{"formula": "an isolated pair of neutral In and Lu atoms", "case": "lowest electronic state found, relative to the separate atoms", "xc": "scalar-relativistic LDA", "remark": "not checked against measurements", "two-body interaction energy at 1.5 Å separation [eV]": 31.59, "two-body interaction energy at 1.6 Å separation [eV]": 21.09, "two-body interaction energy at 1.8 Å separation [eV]": 9.091, "two-body interaction energy at 2 Å separation [eV]": 3.228, "two-body interaction energy at 2.2 Å separation [eV]": 0.262, "two-body interaction energy at 2.4 Å separation [eV]": -1.212}
{"formula": "two-atom system of uncharged O and Ca in free space", "case": "lowest electronic state found, relative to the separate atoms", "xc": "scalar-relativistic r2SCAN", "remark": "not checked against measurements", "two-body interaction energy at 0.1 Å separation [eV]": 11712.2, "two-body interaction energy at 0.125 Å separation [eV]": 8215.8, "two-body interaction energy at 0.15 Å separation [eV]": 6049.5, "two-body interaction energy at 0.2 Å separation [eV]": 3551.5, "two-body interaction energy at 0.25 Å separation [eV]": 2226.8, "two-body interaction energy at 0.3 Å separation [eV]": 1476.0}
{"formula": "two-atom system of uncharged Cl and V in free space", "case": "lowest electronic state found, relative to the separate atoms", "xc": "scalar-relativistic LDA", "remark": "not checked against measurements", "two-body interaction energy at 0.2 Å separation [eV]": 7550.6, "two-body interaction energy at 0.25 Å separation [eV]": 4837.9, "two-body interaction energy at 0.3 Å separation [eV]": 3181.2, "two-body interaction energy at 0.35 Å separation [eV]": 2167.3, "two-body interaction energy at 0.4 Å separation [eV]": 1532.5, "two-body interaction energy at 0.45 Å separation [eV]": 1109.5}
{"formula": "two-atom system of uncharged Be and Cl in free space", "case": "lowest electronic state found, relative to the separate atoms", "xc": "scalar-relativistic CCSD(T)", "remark": "not checked against measurements", "two-body interaction energy at 0.7 Å separation [eV]": 84.42, "two-body interaction energy at 0.8 Å separation [eV]": 56.55, "two-body interaction energy at 0.9 Å separation [eV]": 36.75, "two-body interaction energy at 1 Å separation [eV]": 22.42, "two-body interaction energy at 1.1 Å separation [eV]": 12.50, "two-body interaction energy at 1.2 Å separation [eV]": 5.916}
{"formula": "two-atom system of uncharged Ca and Bi in free space", "case": "lowest electronic state found, relative to the separate atoms", "xc": "scalar-relativistic LDA", "remark": "not checked against measurements; lacks spin-orbit coupling, which matters here", "two-body interaction energy at 1.1 Å separation [eV]": 134.7, "two-body interaction energy at 1.2 Å separation [eV]": 92.30, "two-body interaction energy at 1.3 Å separation [eV]": 63.51, "two-body interaction energy at 1.4 Å separation [eV]": 43.15, "two-body interaction energy at 1.5 Å separation [eV]": 29.22, "two-body interaction energy at 1.6 Å separation [eV]": 19.70}
{"formula": "two-atom system of uncharged Fe and Pb in free space", "case": "lowest electronic state found, relative to the separate atoms", "xc": "scalar-relativistic MP2", "remark": "not checked against measurements", "two-body interaction energy at 0.8 Å separation [eV]": 475.8, "two-body interaction energy at 0.9 Å separation [eV]": 296.1}
{"formula": "two-atom system of uncharged C and Te in free space", "case": "lowest electronic state found, relative to the separate atoms", "xc": "scalar-relativistic LDA", "remark": "not checked against measurements", "two-body interaction energy at 0.45 Å separation [eV]": 901.9, "two-body interaction energy at 0.5 Å separation [eV]": 673.7, "two-body interaction energy at 0.6 Å separation [eV]": 384.0, "two-body interaction energy at 0.7 Å separation [eV]": 227.6, "two-body interaction energy at 0.8 Å separation [eV]": 141.0, "two-body interaction energy at 0.9 Å separation [eV]": 90.31}
{"formula": "two-atom system of uncharged Rh and Cs in free space", "case": "lowest electronic state found, relative to the separate atoms", "xc": "scalar-relativistic PBE0", "remark": "not checked against measurements", "two-body interaction energy at 0.35 Å separation [eV]": 9118.3, "two-body interaction energy at 0.4 Å separation [eV]": 6317.0, "two-body interaction energy at 0.45 Å separation [eV]": 4570.4, "two-body interaction energy at 0.5 Å separation [eV]": 3390.5, "two-body interaction energy at 0.6 Å separation [eV]": 1921.1, "two-body interaction energy at 0.7 Å separation [eV]": 1112.3}